Formula, Symmetry, Case, Method, Remark, Result
"lanthanum-doped Hf0.5Zr0.5O2 in the polar Pca2_1 phase, La on 6.25% of cation sites with compensating V_O on 1.56% of O sites", -, "one Hf15Zr15La2O63 quasi-random supercell as a single-domain (001) film, equibiaxial strain of -2%, Voigt axes set with 1 on the long axis and 3 on the polarization vector counted from the fluorite structure", DFT-LDA, not checked against measurements; functionals disagree widely, piezoelectric tensor component e33 -1.23 C/m2
cubic S1 Zn1, #216, "(110) antiphase boundary, with in-plane displacement from the ideal configuration, normal strain ε⊥ = −3%, including work against constant σ⊥, fault repeat distance 30 Å", r2SCAN meta-GGA, not checked against measurements, calculated BGN 1.543 eV; valence-band offset relative to the perfect crystal (positive when the edge is higher) 1.075 eV; conduction band offset relative to the perfect crystal (positive upward) -0.468 eV
a shorted capacitor of polar (Pca21) Hf0.5Zr0.5O2 (001) between Ta(110) electrodes, -, "8 cation planes thick, ordered alloy, bcc Ta strained to fit the film, abrupt single-domain model, polarization counted from cubic fluorite", RPBE on r2SCAN+rVV10 geometries, the same calculation in r2SCAN+rVV10 missed its lab check; includes any change in the interface's bonding, n-type Schottky barrier for P away from the electrode relative to P toward it -0.35 eV
gas-phase dissociation Ta(NtBu)(NH2) → Ta(NH2) + NtBu, -, -, r2SCAN-D4//ωB97X-D3(BJ), not checked against measurements, bond dissociation energy (BDE) at 0 K 5.76 eV
gas-phase reaction Ru(PhEt)(chd) → Ru(PhEt) + chd, -, "PhEt: ethylbenzene, chd: 1,3-cyclohexadiene", a collision-limit estimate on ωB97M-V//PBE0-D3(BJ), "not checked against measurements; unsure, as CCSD(T) disagrees", "log10 k∞ (s⁻¹), upper bound, 200 °C -16.3; log10 k∞ (s⁻¹), upper bound, 300 °C -9.8; log10 k∞ (s⁻¹), upper bound, 400 °C -5.3"
β-Si3N4, P63/m, "C on Si's site next to P on Si's site, charge 0, spin 1/2, about C1 symmetry, nucleus: Si with 4 N at 1.72 to 1.74 Å, 2.52 Å from the atom with the most spin", DD-PBE0 on HSE06 geometries, -, integrated spin magnetization in the atom's Voronoi volume 0.034 electrons
the gas-phase reaction AsCl3 → AsCl2 + Cl, -, -, a collision-limit estimate on r2SCAN-D4//PBE0-D3(BJ), not checked against measurements, "log10 k∞ (s⁻¹), upper bound, 200 °C -17.0; log10 k∞ (s⁻¹), upper bound, 300 °C -11.1; log10 k∞ (s⁻¹), upper bound, 400 °C -6.9"
V_O–N complex near the a-Al2O3/a-In3GaZn2O8 interface, -, at a depth of 6.7 Å in amorphous In3GaZn2O8 from interface 2, HISS, one site in one model; shallow levels aren't counted; includes a wider rearrangement of the stack, thermodynamically stable charge state with EF at the valence band maximum of amorphous In3GaZn2O8 4 e; stable charge state at the CBM of amorphous In3GaZn2O8 -1 e
hydroxyl-terminated monoclinic HfO2(-111) with 2.3 terminal and 2.3 bridged OH per nm², -, "band of the symmetric C-H stretch of CH2 bonded to C and Zn (one mode per cell) at the reacting site after the step O-H* + ZnEt2 → O-ZnEt* + C2H6, cell area 1.3 nm²", rev-vdW-DF2, such values missed their lab check in r2SCAN+rVV10; the product may have lower forms, wave number (harmonic) 2936 1/cm
"Si(111), with one H on each top Si atom", -, "etch step H2O2(g) → H2O (near the surface, with no covalent bond to it) + O (on its neighbour Si and the site's own Si), with the surface's Si-Si (the named bond) parted (the first reaction of H2O2 near the Si-Si back bond of (*Si)3SiH), 1.15 nm² cell", transition-state theory on r2SCAN+rVV10, this method missed its lab check on barriers; a structure isn't fully relaxed; another bond may react more easily, "log10(rate/s⁻¹) per free site, from the gas at 1 Torr and 25 °C -10.9; log10(rate/s⁻¹) per free site, from the gas at 1 Torr and 250 °C -5.2; log10(rate/s⁻¹) per free site, from the gas at 1 Torr and 600 °C -1.9; log10 of the rate coefficient in s⁻¹ for crossing the activation barrier from the adsorbed state, 25 °C -3.8; log10 of the rate coefficient in s⁻¹ for crossing the activation barrier from the adsorbed state, 250 °C 2.9"
gaseous Li8(OtBu)8 in the saturated vapor over solid Li8(OtBu)8, -, "crystal of discrete molecules packed in I-4, 1 f.u. in the primitive cell", rev-vdW-DF2, "this method missed its lab check on differences between like compounds; melting and decomposition are ignored; this method overstates metal-organics' vapor pressures, on average over tenfold; the crystal's structure is less sure, from a coarse mesh; this functional's sublimation energies depend on the pseudopotentials", gas-phase mole fraction at the 1 Torr saturation temperature 1
amorphous In-Ga-Zn oxide (In:Ga:Zn = 1:2:1), -, "O atom (bonded to 3 Ga at 1.83 to 1.88 Å), defect-free, quenched sample 1", r2SCAN with semicore states, such values missed their lab check; a learned potential made the glass, C_Q (e²qQ/h) of ¹⁷O 5.33 MHz